First-principles data

* cod adsorbed on Al-terminated θ-CuAl2(001), cod: 1,5-cyclooctadiene: r2SCAN+rVV10//rev-vdW-DF2 (remark: the same calculation in rev-vdW-DF2 missed its lab check on binding energies) harmonic free energy of adsorption at 10 Pa (200 °C) -0.14 eV, harmonic free energy of adsorption at 10 Pa (300 °C) 0.14 eV, harmonic free energy of adsorption at 10 Pa (400 °C) 0.41 eV
* HCN* on Al-terminated Al₃Ta(110): optB88-vdW//rev-vdW-DF2 (remark: the same calculation in rev-vdW-DF2 missed its lab check on binding energies) harmonic free energy of adsorption at 10 Pa (200 °C) -0.06 eV, harmonic free energy of adsorption at 10 Pa (300 °C) 0.20 eV, harmonic free energy of adsorption at 10 Pa (400 °C) 0.46 eV
* adsorbed SiH₄ on W(110): rev-vdW-DF2 (remark: this method missed its lab check on binding energies) harmonic free energy of adsorption at 10 Pa (200 °C) -1.56 eV, harmonic free energy of adsorption at 10 Pa (300 °C) -1.32 eV, harmonic free energy of adsorption at 10 Pa (400 °C) -1.09 eV
* SiH3Cl adsorbed on Mo/Si-terminated tetragonal MoSi2(110): r2SCAN+rVV10//rev-vdW-DF2 (remark: the same calculation in rev-vdW-DF2 missed its lab check on binding energies) harmonic free energy of adsorption at 10 Pa (200 °C) -0.43 eV, harmonic free energy of adsorption at 10 Pa (300 °C) -0.18 eV, harmonic free energy of adsorption at 10 Pa (400 °C) 0.06 eV
* AlClF₂* on Al-terminated RuAl(100): rev-vdW-DF2 (remark: this method missed its lab check on binding energies) harmonic free energy of adsorption at 10 Pa (200 °C) -1.42 eV, harmonic free energy of adsorption at 10 Pa (300 °C) -1.15 eV, harmonic free energy of adsorption at 10 Pa (400 °C) -0.88 eV
* adsorbed BHCl₂ on Mo(111): r2SCAN+rVV10//rev-vdW-DF2 (remark: the same calculation in rev-vdW-DF2 missed its lab check on binding energies) harmonic free energy of adsorption at 10 Pa (200 °C) -1.54 eV, harmonic free energy of adsorption at 10 Pa (300 °C) -1.28 eV, harmonic free energy of adsorption at 10 Pa (400 °C) -1.03 eV
* Si2H6 adsorbed on Si-terminated TiSi(210) (axes b < c < a): RPBE//rev-vdW-DF2 (remark: the same calculation in rev-vdW-DF2 missed its lab check on binding energies; an adsorbate has partly split) harmonic free energy of adsorption at 10 Pa (200 °C) 0.51 eV, harmonic free energy of adsorption at 10 Pa (300 °C) 0.79 eV, harmonic free energy of adsorption at 10 Pa (400 °C) 1.06 eV
* CH3N(CH3)CH2C(CH3)O adsorbed on Al/Ni-terminated NiAl(110): r2SCAN+rVV10//rev-vdW-DF2 (remark: the same calculation in rev-vdW-DF2 missed its lab check on binding energies) harmonic free energy of adsorption at 10 Pa (200 °C) -0.15 eV, harmonic free energy of adsorption at 10 Pa (300 °C) 0.18 eV, harmonic free energy of adsorption at 10 Pa (400 °C) 0.50 eV
* cyclo[C(CH3)CH2CH2CH2CH] adsorbed on Sc/Si-terminated ScSi(010) (axes c < a < b): optB88-vdW//rev-vdW-DF2 (remark: the same calculation in rev-vdW-DF2 missed its lab check on binding energies; the program warned about an electronic state) harmonic free energy of adsorption at 10 Pa (200 °C) 0.30 eV, harmonic free energy of adsorption at 10 Pa (300 °C) 0.56 eV, harmonic free energy of adsorption at 10 Pa (400 °C) 0.81 eV
* IrF₆(ads) on IrAl(110) with Al/Ir termination: rev-vdW-DF2 (remark: this method missed its lab check on binding energies; the surface itself rearranges; some starts fell apart, so it may be short-lived) harmonic free energy of adsorption at 10 Pa (200 °C) -2.90 eV, harmonic free energy of adsorption at 10 Pa (300 °C) -2.64 eV, harmonic free energy of adsorption at 10 Pa (400 °C) -2.38 eV
* adsorbed CH₃CH(CH₃)CH₃ on Ru(101̄1): rev-vdW-DF2 (remark: this method missed its lab check on binding energies) harmonic free energy of adsorption at 10 Pa (200 °C) 0.51 eV, harmonic free energy of adsorption at 10 Pa (300 °C) 0.73 eV, harmonic free energy of adsorption at 10 Pa (400 °C) 0.95 eV
* HCN adsorbed on Cu(111): optB88-vdW//rev-vdW-DF2 (remark: the same calculation in rev-vdW-DF2 missed its lab check on binding energies) harmonic free energy of adsorption at 10 Pa (200 °C) 0.69 eV, harmonic free energy of adsorption at 10 Pa (300 °C) 0.89 eV, harmonic free energy of adsorption at 10 Pa (400 °C) 1.10 eV
* HCl adsorbed on Si-terminated C54-TiSi2(111): rev-vdW-DF2 (remark: this method missed its lab check on binding energies) harmonic free energy of adsorption at 10 Pa (200 °C) 0.73 eV, harmonic free energy of adsorption at 10 Pa (300 °C) 0.92 eV, harmonic free energy of adsorption at 10 Pa (400 °C) 1.10 eV
* Ti(N(CH3)2)4 adsorbed on Al-terminated Al3Ti(110): r2SCAN+rVV10//rev-vdW-DF2 (remark: the same calculation in rev-vdW-DF2 missed its lab check on binding energies) harmonic free energy of adsorption at 10 Pa (200 °C) 0.23 eV, harmonic free energy of adsorption at 10 Pa (300 °C) 0.61 eV, harmonic free energy of adsorption at 10 Pa (400 °C) 0.99 eV
* c-C(CH₂)CHCHCHCH/Ir(111): optB88-vdW//rev-vdW-DF2 (remark: the same calculation in rev-vdW-DF2 missed its lab check on binding energies) harmonic free energy of adsorption at 10 Pa (200 °C) -2.04 eV, harmonic free energy of adsorption at 10 Pa (300 °C) -1.74 eV, harmonic free energy of adsorption at 10 Pa (400 °C) -1.44 eV
* SiCl₂* on Si-terminated Mo₅Si₃(110): RPBE//rev-vdW-DF2 (remark: the same calculation in rev-vdW-DF2 missed its lab check on binding energies) harmonic free energy of adsorption at 10 Pa (200 °C) -0.52 eV, harmonic free energy of adsorption at 10 Pa (300 °C) -0.26 eV, harmonic free energy of adsorption at 10 Pa (400 °C) -0.01 eV
* CO adsorbed on Si-terminated MnP-type RhSi(011) (axes b < a < c): RPBE//rev-vdW-DF2 (remark: the same calculation in rev-vdW-DF2 missed its lab check on binding energies) harmonic free energy of adsorption at 10 Pa (200 °C) 0.37 eV, harmonic free energy of adsorption at 10 Pa (300 °C) 0.60 eV, harmonic free energy of adsorption at 10 Pa (400 °C) 0.84 eV
* Al(CH₃)₃(ads) on RhAl(110) with Al/Rh termination: r2SCAN+rVV10//rev-vdW-DF2 (remark: the same calculation in rev-vdW-DF2 missed its lab check on binding energies) harmonic free energy of adsorption at 10 Pa (200 °C) -0.30 eV, harmonic free energy of adsorption at 10 Pa (300 °C) -0.03 eV, harmonic free energy of adsorption at 10 Pa (400 °C) 0.24 eV
* SiCl₃CH₃ adsorbate on the Si termination of HfSi(210) (axis convention b < c < a): optB88-vdW//rev-vdW-DF2 (remark: the same calculation in rev-vdW-DF2 missed its lab check on binding energies) harmonic free energy of adsorption at 10 Pa (200 °C) 0.43 eV, harmonic free energy of adsorption at 10 Pa (300 °C) 0.67 eV, harmonic free energy of adsorption at 10 Pa (400 °C) 0.91 eV
* CH₃CHCH₂(ads) on TiN(100) with N/Ti termination: r2SCAN+rVV10//rev-vdW-DF2 (remark: the same calculation in rev-vdW-DF2 missed its lab check on binding energies) harmonic free energy of adsorption at 10 Pa (200 °C) 0.56 eV, harmonic free energy of adsorption at 10 Pa (300 °C) 0.80 eV, harmonic free energy of adsorption at 10 Pa (400 °C) 1.04 eV
* CH3CH(CH3)CH3 adsorbed on Al/Sc-terminated Al3Sc(111): r2SCAN+rVV10//rev-vdW-DF2 (remark: the same calculation in rev-vdW-DF2 missed its lab check on binding energies) harmonic free energy of adsorption at 10 Pa (200 °C) 0.66 eV, harmonic free energy of adsorption at 10 Pa (300 °C) 0.88 eV, harmonic free energy of adsorption at 10 Pa (400 °C) 1.09 eV
* MoOCl₂* on Si-terminated Mo₃Si(110): r2SCAN+rVV10//rev-vdW-DF2 (remark: the same calculation in rev-vdW-DF2 missed its lab check on binding energies; some starts fell apart, so it may be short-lived) harmonic free energy of adsorption at 10 Pa (200 °C) -2.28 eV, harmonic free energy of adsorption at 10 Pa (300 °C) -1.98 eV, harmonic free energy of adsorption at 10 Pa (400 °C) -1.68 eV
* C₂H₄(ads) on CoSi(100) with Co/Si termination: r2SCAN+rVV10//rev-vdW-DF2 (remark: the same calculation in rev-vdW-DF2 missed its lab check on binding energies; the slab's lower magnetic state isn't used) harmonic free energy of adsorption at 10 Pa (200 °C) -0.26 eV, harmonic free energy of adsorption at 10 Pa (300 °C) -0.03 eV, harmonic free energy of adsorption at 10 Pa (400 °C) 0.21 eV
* CH₃CH(CH₃)CH₃/t-WSi₂(112) (Si-terminated): r2SCAN+rVV10//rev-vdW-DF2 (remark: the same calculation in rev-vdW-DF2 missed its lab check on binding energies) harmonic free energy of adsorption at 10 Pa (200 °C) 0.70 eV, harmonic free energy of adsorption at 10 Pa (300 °C) 0.92 eV, harmonic free energy of adsorption at 10 Pa (400 °C) 1.13 eV